r2SCAN gives Pd6CuGa5 (No. 10) a shortest interatomic contact of 2.539 Å.
r2SCAN+SOC gives a (110)-oriented surface of CaAgGa4 (No. 12) (15.3 Å thick layer) (remark: doubtful: it includes the strain energy of another functional's geometry) a surface energy per unit area of 0.76 J/m2.
HSE06 predicts that F substituting for N in delta′-Ti2N (I41/amd) (1 in 10) has an energy of substitution of 1.56 eV.
PBEsol predicts that a Cu-for-In substitution (CuIn) (site 3 of 3) in In7Te10 (No. 155) (substituted fraction x = 1/14) has an energy of substitution of 0.82 eV.
HSE06 predicts that Sr2Sb2O4BrCl (Pm) has a calculated band-gap energy of 4.43 eV.
PBEsol predicts that a Pt-for-Co substitution (PtCo) in Ti3IrCo2 (No. 123) (substituted fraction x = 1/8) (remark: doubtful) has an energy of substitution of -0.78 eV.
WC predicts that a Zn-for-Cu substitution (ZnCu) (8-fold site) in CuFeSb (No. 160) (substituted fraction x = 1/8) has a N(E) within ~0.4 eV of EF of 0.637 states/eV per atom, an electron spin polarization in an energy window around EF of -16.48 %, a total spin moment per cell of 16.96 μ_B and a largest local magnetic moment (spin contribution) of 2.562 μ_B.
r2SCAN gives a neutral Fe monovacancy (VFe) (site 1 of 2) in Fe6AlGe (No. 187) (24-atom host supercell) an average outward relaxation of the first-neighbor shell around the defect of -0.011 Å and a max. displacement of host atoms of 0.055 Å.